Calculations on YAg3P (P4mm) with PBEsol+SOC (remark: doubtful: it includes the strain energy of another functional's geometry) yield an energy of formation of -0.4 eV per atom. In experiments on AgBr (Fm-3m), the formation enthalpy is -100.37 kJ/mol (298 K). Calculations on silver bromide (AgBr) (#136) with r²SCAN yield an energy of formation of -0.5 eV per atom.